First-principles data

## Bh CoPt (P-6m2)
GGA-PBE results
average DOS within approximately ±0.2 eV of the Fermi level: 1.014 states/eV per atom
average band velocity magnitude at EF: 3.583 10⁵ m/s
spin polarization near EF: -66.29 %
largest atomic spin magnetic moment: 1.919 Bohr magnetons
experimental value: CoPt (CuAuI type, P4/mmm): ordered moment 1.6 μB (for Co, ordered)

## Au2PdSn3 (R-3c)
SevenNet-0 (machine-learned potential) results
cell volume per atom: 22.8 Å³/atom

## ordered ZnS0.2Se0.6Te0.2 (Imm2), -0.8% isotropic strain within the (001) plane
PET-OMAD-S (machine-learned potential) results
strain energy: 0.718 meV atom⁻¹
⟨σ∥⟩ (tension positive): -0.633 GPa

## ordered Ba0.5Ca0.5F2 (R-3m)
GGA-PBE results
density: 4.043 g/cm3
mean distance to the closest neighbouring atom: 2.451 Å
lattice parameter a: 4.211 Å
unit cell dimension c: 40.67 Å
Ba-site bond length averaged over the 8 nearest neighbours: 2.668 Å